NaBrF (space group I4/mmm) was studied in LDA, where its cell parameter a equals 3.407 Å, its lattice parameter c equals 18.37 Å, its density ρ equals 3.798 g/cm3, its average nearest-neighbor distance equals 2.250 Å, its d_min(Br–first shell) equals 2.341 Å and its maximum first-shell bond length around bromine equals 2.419 Å. Within PBE, InKSe₂ (space group I4̄2d) ((001) in-plane biaxial strain of -1%) is found to have a cell parameter a of 7.495 Å, a lattice parameter c of 9.853 Å, a density ρ of 3.743 g/cm3, an average nearest-neighbor distance of 2.785 Å, a d_min(K–first shell) of 3.278 Å and a maximum first-shell bond length around potassium of 3.278 Å. GaAlIn₂O₆ (space group R3) ((0001) in-plane biaxial strain of -3%) was studied in PBE, where its cell parameter a equals 5.107 Å, its lattice parameter c equals 14.12 Å, its density ρ equals 6.596 g/cm3, its average nearest-neighbor distance equals 1.948 Å, its d_min(In–first shell) equals 2.099 Å and its maximum first-shell bond length around indium equals 2.269 Å. Mo₃WSeTe₇ (space group Pm) was studied in r²SCAN+D3(BJ), where its cell parameter a equals 6.240 Å, its cell parameter along the b axis equals 3.468 Å, its lattice parameter c equals 13.97 Å, its density ρ equals 7.933 g/cm3, its average nearest-neighbor distance equals 2.711 Å and its lattice angle β of the conventional cell equals 91.69 deg. Within r2SCAN, Al₂YLaO₆ (space group I4̄2m) is found to have a cell parameter a of 5.272 Å, a lattice parameter c of 7.549 Å, a density ρ of 5.980 g/cm3, an average nearest-neighbor distance of 1.998 Å, a d_min(Al–first shell) of 1.887 Å and a maximum first-shell bond length around aluminum of 1.899 Å. Within PBE, lead zirconate titanate 50/50 (Pb₂ZrTiO₆) (space group P4/mmm) (at 3 gigapascals) is found to have a cell parameter a of 4.076 Å, a lattice parameter c of 8.067 Å, a density ρ of 8.046 g/cm3, an average nearest-neighbor distance of 2.152 Å, a d_min(Pb–first shell) of 2.791 Å and a maximum first-shell bond length around lead of 2.946 Å. Within PBE, RuTiSr₂O₆ (space group P4/mmm) (at 4 gigapascals) is found to have a cell parameter a of 3.899 Å, a lattice parameter c of 7.878 Å, a density ρ of 5.825 g/cm3, an average nearest-neighbor distance of 2.105 Å, a d_min(Sr–first shell) of 2.745 Å and a maximum first-shell bond length around strontium of 2.798 Å. Within PBE+U, CrCsOF₃ (space group Pbam) is found to have a cell parameter a of 9.248 Å, a cell parameter along the b axis of 11.73 Å and a lattice parameter c of 3.963 Å. Measurements on SnTaS2 (P63/mmc) find a = 3.307, c = 17.44 Å (neutron powder diffraction) and a density of 7.31 g/cm³ (density from cell, neutron powder diffraction). SnTaS₂ (space group P6₃/mmc) was studied in PBE, where its cell parameter a equals 3.340 Å, its lattice parameter c equals 17.69 Å, its density ρ equals 7.069 g/cm3 and its average nearest-neighbor distance equals 2.576 Å. Within PBEsol, Zn₅MgO₆ (space group P3m1) (uniaxial [11̄00] strain of -3%) is found to have a cell parameter a of 3.186 Å, a lattice parameter c of 15.71 Å, a density ρ of 5.263 g/cm3, an average nearest-neighbor distance of 1.967 Å, a d_min(O–first shell) of 1.952 Å and a maximum first-shell bond length around oxygen of 1.978 Å. Within PBE, NbPbO₃ (space group Pm3̄m) is found to have a cell parameter a of 4.076 Å, a density ρ of 8.537 g/cm3 and an average nearest-neighbor distance of 2.207 Å. Within PBE, BFN (Ba₂FeNbO₆) (space group Amm2) is found to have a cell parameter a of 8.474 Å, a cell parameter along the b axis of 5.719 Å, a lattice parameter c of 5.723 Å, a density ρ of 6.219 g/cm3, an average nearest-neighbor distance of 2.145 Å and a d_min(Fe–first shell) of 2.018 Å.